DFT results

With GGA-PBEsol, we obtain for palladium cluster containing 2 atoms on alpha-cristobalite SiO₂(101), single silanol density 4.9 per nm² (lowest total energy among the structures sampled, no cluster-surface reaction) (remark: the same calculation in r2SCAN+rVV10 missed its lab check; a cluster changed between flat and heaped in this method) an energy gain per atom on clustering of isolated adatoms (positive if clustering is favourable) of 0.19 eV, a dissociation energy for loss of one atom as an isolated adatom of 0.38 eV, an excess energy per atom relative to the bulk metal of 2.65 eV and a binding energy per atom relative to free atoms (positive = bound) of 1.79 eV.

Calculations on a vacancy of Zr in monoclinic ZrO2 (space group P21/c) (charge -1, spin 1/2, about C1 symmetry, nucleus: Zr with 7 O at 2.06 to 2.28 Å, 5.8 Å from the atom with the most spin) with HSE (remark: the state is in doubt) yield a CQ(⁹¹Zr) of -26.1 MHz, an EFG asymmetry (Vxx − Vyy)/Vzz of 0.39 and an integrated spin magnetization in the atom's Voronoi volume of 0.000 electrons.

With ωB97M-V/SMD//B3LYP-D4, we obtain for aqueous-phase Si–N bond breaking by H₃PO₄ in silicon nitride modeled by the Si(NH₂)₂(OH)-NH₂ cluster (3 additional explicit water molecules, 1 M etchant, associative mechanism) (remark: this method missed its lab check) an electronic complexation energy (reactant complex minus separated reactants) of -79.9 kJ mol⁻¹, a TS1 electronic energy relative to infinitely separated reactants (Si-O bond forming, H transferring) of -64.7 kJ mol⁻¹, an electronic energy ΔE of the first intermediate (an adduct) with the separated reactants as zero of -164.8 kJ mol⁻¹, a ΔE_elec of INT2 (adduct) vs. separated reactants of -164.9 kJ mol⁻¹, an electronic energy of the second saddle point (Si-N breaking) relative to the separated-reactant asymptote of -107.6 kJ mol⁻¹ and an electronic energy of the post-reaction complex with respect to the separated reactants of -148.1 kJ mol⁻¹.

With r²SCAN+rVV10, we obtain for Ca-doped monoclinic ZrO₂ (P21/c) with 3.12% of cation sites doped, charge-compensating O vacancies on 1.56% of O sites and uncompensated O vacancies on a further 1.56% (cell and ions relaxed to zero stress, single Zr₃₁CaO₆₂ SQS cell) an ECN(Ca) of 5.9, a mean bond length around Ca of 2.274 Å, an ECN(Zr) of 6.5, a mean bond length around Zr of 2.138 Å, an ECN(O) of 3.4 and a mean bond length around O of 2.141 Å.

With r²SCAN, we obtain for C substituting for Si at the (101) twin boundary in MnP-type NiSi (substituting for Si 2.6 Å from the boundary plane, one solute atom per 1.01 nm²) (remark: not checked against measurements) a segregation energy relative to a substitutional site in bulk NiSi (negative = favorable segregation) of -0.21 eV.

Calculations on one nitrogen atom incorporated on the aluminum sublattice of Al₃Sc at 2.5 Å below the Al/Sc-terminated (111) face (nitrogen relaxes away from the ideal site) with rev-vdW-DF2 (remark: this method missed its lab check on pure metals) yield a substitution energy of N for Al (N referenced to gas-phase NH₃ minus 3/2 H₂, Al to solid Al) of 0.67 eV and a segregation energy E_seg with respect to the same type of site at a depth of 4.9 Å (negative if this site is favoured) of -0.12 eV.

With LAK on r²SCAN geometries, we obtain for an O atom (bonded to 1 In and 3 Zn; 3.53 Å from the defect) at an O vacancy (charge 0; the missing O was bonded to 2 In and 2 Zn; nearest metals In at 1.8 Å, In at 2.2 Å, Zn at 2.5 Å and Zn at 2.6 Å) in amorphous InGaZnO4 of low density (5.24 g/cm³) (remark: such values missed their lab check; a learned potential made the glass; the sign means little, as η is near 1) a ¹⁷O quadrupolar coupling constant C_Q of 2.95 MHz.

Calculations on a two-atom system of uncharged H and V in free space (lowest potential curve found, separated-atom asymptote set to zero) with scalar-relativistic CCSD(T) (remark: not checked against measurements) yield an E_int at R = 0.6 Å of 37.16 eV, an E_int at R = 0.7 Å of 21.82 eV, an E_int at R = 0.8 Å of 13.13 eV, an E_int at R = 0.9 Å of 7.692 eV, an E_int at R = 1 Å of 4.034 eV and an E_int at R = 1.1 Å of 1.583 eV.

Calculations on the reaction Si-O + H2O → Si-OH + H-O of one molecule with one Si-O bond in La₂Si₂O₇ in non-crystalline form (at one 1.59 Å bond picked as typical, with the attacked Si bonded to 4 O, and the leaving O to 1 Si and 2 La at angles of 95° and 119° to the bond, in the product) with r²SCAN+rVV10 (remark: a learned potential made the glass; other bonds change too; the attacked bond doesn't fully break) yield a Bader charge on the attacked Si atom of 3.24 e, a q_Bader(leaving O) of -1.48 e, a Bader charge of the oxygen from the molecule of -1.46 e and a transferred-H Bader charge of 0.67 e.

With ωB97M-V/C-PCM//B3LYP-D4 with no outer waters, we obtain for the aqueous equilibrium [WO3(OH)]⁻ + C6H8O7 ⇌ [WO2(C6H6O7)(OH)]⁻ + H2O (ligand, in any protonation state: citrate) (remark: not checked against measurements, and ωB97M-V/SMD's mean absolute error on binding constants is 8.1 log units) a log_10 K (25 °C) of 11.5.

With optB86b-vdW on r²SCAN geometries, we obtain for cobalt diffusion via vacancies in TiB₂ (space group P6/mmm) (substituting for Ti, as a complex with a vacant Ti site) (remark: not checked against measurements; activation energies built on it missed their lab check) a migration barrier within the (001) plane of 4.99 eV, an upper-bound activation energy for migration in three dimensions of 8.60 eV and a peak energy of the highest impurity–vacancy exchange step, measured from the most strongly bound impurity–vacancy pair of 2.41 eV.

With rev-vdW-DF2, we obtain for cyclo[C(CH2CH3)(Si)CHCHCHCH] adsorbed on Ni-terminated δ-Ni2Si(100) (axes b < a < c) a minimum adsorbate–surface Si–Ni distance of 2.31 Å, a shortest Si_ads–Si_surf distance of 2.56 Å, a minimum adsorbate–surface C–Ni distance of 2.10 Å, a max. C-C bond length (adsorbate) of 1.55 Å and a d(C–Si) in the adsorbate of 1.98 Å.

With PBE0-D3(BJ)/SMD//B3LYP-D4 with no outer waters, we obtain for the aqueous equilibrium [Au(H2O)2]⁺ + C3H2O4²⁻ ⇌ [Au(C3H3O4)(OH)]⁻ + H2O (ligand, in any protonation state: malonate) (remark: the same calculation in ωB97M-V/SMD missed its lab check; the method's mean absolute error on like measurements is 8.8 log units) a log10 of the association constant at 25 °C of 15.6.

Calculations on the reaction aniline → NHPh* + H* (by N-H scission) on hydroxylated hexagonal La2O3(0001), with 10.0 OH per nm² (1.20 nm² cell) with ωB97M-V//r²SCAN+rVV10 (remark: r2SCAN+rVV10 missed its lab check on barriers; the slab has a lower form; the surface has many forms, and lower ones may exist) yield a transition-state level, with the zero of energy at the separated reactants of -0.62 eV.

With r²SCAN+rVV10, we obtain for B on Se's site in free-standing monolayer InSe a thermodynamically stable charge state with the Fermi level at mid-gap of 0.00 e.

Calculations on InCl₃ adsorbed on the bare (0001) facet of Ru (coverage 0.99 per nm², reacted: split into InCl (on Ru) and 2 × Cl (on Ru), 2 In-Cl bonds opened) with vdW-DF2 (remark: the same calculation in r2SCAN+rVV10 missed its lab check; counts from the monomer, though the vapour can be largely dimers) yield a reactive adsorption energy from the gas (negative if exothermic) of -3.36 eV.